DFT results

1. Nb6As5P (space group C2), +1% biaxial strain in the (001) plane: PET-OMAD-S (machine-learned potential) volume 17.2 Å³ per atom
2. CSi3O8 (space group P3m1): DFT-PBE volume 15.4 Å³ per atom
3. MgZnBr4 (space group P2/m): HSE06@PBE calculated band gap 4.44 eV
4. Zn6SeTe5 (space group P3m1), uniaxial strain ε = -2% along [1-100]: DFT (r2SCAN) mean electron effective mass 0.17 electron masses
5. RbNaO (space group P4/nmm), under 1.5 GPa pressure: DFT-PBEsol lattice constant a 4.423 Å, lattice constant c 6.353 Å, density 3.325 g/cm³, mean distance to the nearest neighbour 2.319 Å, shortest distance from Na to its first shell of neighbours 2.124 Å, longest distance from Na to its first shell of neighbours 2.124 Å
6. Au3Ag2In2Bi3 (space group C2/m), +1.5% [100]/[010] shear strain: PET-OMat-S (machine-learned potential) energy relative to the unstrained cell 0.190 meV/atom, shear stress 0.146 GPa
7. Ni3Sb2PCl (space group C2), uniaxial strain ε = -1% along [001]: DFT-PBEsol volume 16.5 Å³ per atom
8. MgSn3Zn2O6 (space group P3m1): r²SCAN+rVV10 volume 15.8 Å³ per atom
9. MgCdZn2O4 (space group Pm): DFT-PBE (remark: doubtful) hole mass (harmonic mean over directions) 0.475 m_e
10. Au4PbSnP4 (space group Amm2), under 4 GPa pressure: DFT (r2SCAN) volume 20.1 Å³ per atom
11. InSbTe3, sheet, in-plane εxx = εyy = +0.75%: PBEsol+D3+SOC calculated smallest direct gap 0.673 eV
12. NbTaSe2Te2 (space group P-6m2), under 3 GPa pressure: DFT (r2SCAN) density of states within about 0.2 eV of the Fermi level 1.006 states/eV per atom